First-principles data

## amorphous In-Ga oxide (In:Ga = 1:5), Ga atom (bonded to 4 O; 3.18 Å from the defect) at an O vacancy holding one H (charge -1; as H on metal; the missing O was bonded to 1 In and 2 Ga; nearest metals Ga at 1.4 Å, Ga at 1.6 Å, In at 2.4 Å, Ga at 2.9 Å and Ga at 3.4 Å)
r2SCAN results
remark: such values missed their lab check; a learned potential made the glass; metals trap two of the electrons, and in HSE06 such forms are almost never as stable as charge +1
⁷¹Ga quadrupolar coupling constant C_Q: -22.2 MHz
η (EFG): 0.47

## a rearranged form of bare β-Si3N4(0001), after adsorbing 2.7 HF per nm², 1.50 nm² cell
r2SCAN+rVV10 results
remark: a rebuilt layer, which a real surface needn't reach; from a provisional projection
initial mean ICOHP of intact Si–N backbonds, surface Si later bonded to 1 added F: -8.61 eV
final-state average ICOHP of the unbroken back bonds to N of surface Si atoms having 1 added F neighbours: -8.09 eV

## product complex of the gas-phase protolysis Ru(CH2CHCH2)2(cod) + HCl → Ru(CH2CHCH2)(cod)Cl + CH3CHCH2, singlet; cod: 1,5-cyclooctadiene
ωB97X-D3(BJ) results
r(Ru–C) of the scissile bond: 2.38 Å
MBO of the Ru–C bond that breaks in the reaction: 0.86
r(H–Cl) of the scissile bond: 2.60 Å
MBO of the H–Cl bond that breaks in the reaction: 0.00
d(Ru–Cl) for the bond formed by the reaction: 2.42 Å
Mayer bond order for the ruthenium–chlorine bond established in the course of the reaction: 0.82

## uncoated GaN(10-10) substrate, ordered monolayer of the thiol C11H22S (R-SH → RS* + H*, R = undec-10-enyl, H* on a surface anion)
BEEF-vdW on rev-vdW-DF2 geometries results
remark: not checked against measurements; a small difference, which magnifies errors
ΔE_rxn per additional molecule for a coverage change from 2.43 to 3.04 nm⁻² (exothermic if negative): -3.1 eV
ΔE_rxn per additional molecule for a coverage change from 3.04 to 4.06 nm⁻² (exothermic if negative): -3.0 eV

## amorphous In-Ga-Zn oxide (In:Ga:Zn = 2:1:2), O atom (bonded to 2 In and 1 Zn; 2.90 Å from the defect) at interstitial H (charge +1; as a hydroxyl; nearest metals Zn at 2.4 Å, In at 2.7 Å, In at 2.7 Å, In at 2.8 Å and Zn at 2.9 Å)
r2SCAN results
remark: not checked against measurements; a learned potential made the glass; without the cell's charged background, about 0.2 eV higher per unit of positive charge; with the core hole its sign may differ
initial-state O 1s core-level binding energy shift relative to the O average in the defect-free film: -0.64 eV
O 1s binding energy shift without final-state effects, relative to the same atom in the absence of the defect: -0.30 eV

## bare TiN(100) modified by 3:1 Cl-for-N replacement (5.6/nm²), recoil ejection of TiCl3 from the surface, surface-normal impulse toward the vacuum on all of TiCl3, linked to the slab by 2 Ti–Cl bonds, its Ti located 1.39 Å below the uppermost atom, 0.71 nm² cell at 0 K
r2SCAN molecular dynamics results
remark: not checked against measurements; may be off, as the trajectory didn't conserve energy well; the threshold for a recoil of one of its atoms alone could be quite different
threshold energy for recoil ejection of Ti in the form of TiCl4: 0.749 eV

## reaction Ru(Me-amd)2(CO)2* → Ru(Me-amd)(CO)2* + Me-amd* on Ru(0001) precovered with 1.3 Me-amd per nm², 1.59 nm² cell, Me-amd: N,N'-dimethylacetamidinate
harmonic transition-state theory on RPBE//rev-vdW-DF2 results
remark: the search may have missed a lower arrangement of the layer; may be too fast, as any rise to the separated fragments isn't counted
200 °C forward rate constant, log10(k/s⁻¹): 10.1
300 °C forward rate constant, log10(k/s⁻¹): 10.6
400 °C forward rate constant, log10(k/s⁻¹): 11.0
log10(reaction probability per collision from the gas) at 300 °C, site blocking by the layer ignored: -14.2

## amorphous In-Ga-Zn oxide (In:Ga:Zn = 4:2:3), O atom (bonded to 1 In, 1 Ga and 1 Zn; 3.16 Å from the defect) at an O vacancy (charge 0; the missing O was bonded to 2 In and 2 Zn; nearest metals Zn at 1.8 Å, In at 1.9 Å, Zn at 2.1 Å, In at 2.4 Å and Ga at 3.4 Å)
LAK on r2SCAN geometries results
remark: such values missed their lab check; a learned potential made the glass; the sign means little, as η is near 1
oxygen-17 quadrupolar coupling C_Q: 4.50 MHz